Within DFT (r2SCAN), Zr2Ta5 intermetallic (space group I4/mmm) is found to have a DOS within ~0.2 eV of EF of 1.309 states/eV per atom.
AlGa7N2Sb6 (space group R3m) was studied in PET-MAD-S 1.6 (machine-learned potential) (remark: without LO-TO splitting), where its ω_max(Γ) equals 731 cm⁻¹.
Within DFT (PBEsol), PuPt intermetallic (space group Cmcm) is found to have a lattice parameter along the a axis of 3.834 Å, a length of lattice vector b of 10.63 Å, a lattice constant c of 4.249 Å, a crystallographic density Dx of 16.84 g/cc, a mean nearest-neighbour distance of 2.858 Å and a shortest Pt nearest-neighbor distance of 2.830 Å.
cubic TiS2 (space group Fd-3m) (-1.6% uniaxial strain along [001]) was studied in DFT (r2SCAN), where its crystallographic density Dx equals 3.171 g/cc, its mean nearest-neighbour distance equals 2.417 Å, its smallest first-neighbour distance of sulfur equals 2.417 Å, its d_max from S to its first coordination shell equals 2.430 Å and its average transverse strain equals 0.508 %. In the lab, unstrained TiS2 (C6, P-3m1) shows a density of 3.27 g/cm³.
Within hybrid DFT (HSE06), MgSnS2 (space group P4/nmm) (remark: doubtful) is found to have an optical absorption threshold at 10 per micron of 2.151 eV and an optical constant k at λ = 589 nm of 0.336.
Within DFT (r2SCAN), BaAu2 intermetallic (space group P6/mmm) is found to have a stiffness matrix element C33 of 52.46 GPa, a stiffness matrix element C44 of 20.85 GPa, a Poisson's ratio (Voigt–Reuss–Hill average) of 0.341, an isotropic aggregate VP of 2.693 km s⁻¹, a shear sound speed (polycrystalline) of 1.324 km s⁻¹ and an elastic-constant Debye temperature TD of 145.2 K.
Within HSE06+D3, Kr (space group Fm-3m) is found to have a V/N of 55 Å^3/atom.
In2GaAs3 (space group C2/m) (-1% biaxial strain in the (001) plane) was studied in DFT (PBEsol), where its lattice parameter along the a axis equals 5.614 Å, its length of lattice vector b equals 5.487 Å, its lattice constant c equals 16.73 Å, its crystallographic density Dx equals 6.755 g/cc, its mean nearest-neighbour distance equals 2.659 Å and its smallest first-neighbour distance of gallium equals 2.740 Å.
rock-salt BiNp was studied in hybrid DFT (HSE06), where its total magnetic moment per atom equals 2.0 Bohr magnetons per atom.
Sr2NiTeO6 (space group I4/m) was studied in DFT (PBEsol) (remark: not the ground state), where its enthalpy of formation equals -1.9 eV atom⁻¹.
Within PET-OMAD-S+D3(BJ) (machine-learned potential), gray As (space group R-3m) (+2% uniaxial strain along [1-100]) (remark: doubtful: it relaxed to a cell whose proportions differ from the given one's by over 8%) is found to have an energy relative to the unstrained structure of 2.436 meV/atom and an axial stress under uniaxial loading (tensile positive) of 1.980 GPa.
C12H12Br4CuN2 (space group P-1) (at 2 GPa) was studied in DFT-LDA, where its DOS within ~0.4 eV of EF equals 0.083 states/eV per atom.
Nb5CrMn4 intermetallic (space group P4/mmm) (-4.5% biaxial strain in the (001) plane) was studied in DFT (PBEsol), where its DOS within ~0.2 eV of EF equals 0.631 states/eV per atom, its maximum atom-resolved spin moment equals 0.000 μB, its energy relative to the unstrained structure equals 92.99 meV/atom and its mean in-plane stress (negative in compression) equals -24.33 GPa.
Within DFT (r2SCAN), ScHf2In3 intermetallic (space group Cmmm) is found to have an enthalpy of formation of -0.3 eV atom⁻¹.
Within vdW-DF2, TaNi7 intermetallic (space group C2/m) (spins ferromagnetic) (remark: doubtful: the result may owe much to the strain of another method's geometry) is found to have a maximum atom-resolved spin moment of 0.220 μB.
Ti5MoFe6 intermetallic (space group Immm) (+1.2% uniaxial strain along [100]) was studied in EAM (force field), where its energy relative to the unstrained structure equals 1.069 meV/atom and its axial stress under uniaxial loading (tensile positive) equals 2.072 GPa.
Within DFT (r2SCAN), In2PbSe2Te2 (space group I-4m2) (remark: doubtful: the average over energy may be far from the value at the Fermi level itself, and can even change the other way) is found to have a DOS within ~0.2 eV of EF of 0.227 states/eV per atom.
Zn2Hg2SeTe3 (space group P-4m2) was studied in DFT (PBEsol) (remark: without LO-TO splitting), where its ω_max(Γ) equals 187 cm⁻¹.
MnPt2Al4 intermetallic (space group R-3m) was studied in DFT (PBEsol), where its V/N equals 15 Å^3/atom.
the copper indium tin oxide CuInSn2O6 (space group R3) (+2% uniaxial strain along [11-20], other dimensions held) was studied in MACE-MPA-0 (machine-learned potential), where its energy relative to the unstrained structure equals 3.644 meV/atom and its axial stress under uniaxial loading (tensile positive) equals 4.496 GPa.
Within rev-vdW-DF2, the tin platinum telluride Sn3Pt2Te10 (space group P-3m1) is found to have a V/N of 28 Å^3/atom.
Within DFT-LDA, Ni2PdCuSn4 intermetallic (space group P-3m1) is found to have a V/N of 17 Å^3/atom.
Within DFT (r2SCAN), In8Rh4Pd2SrBa (space group P2/m) is found to have a V/N of 22 Å^3/atom.
Within PET-OMat-S (machine-learned potential), the tin platinum selenide SnPtSe4 (space group Imma) is found to have an enthalpy of formation of -0.4 eV atom⁻¹.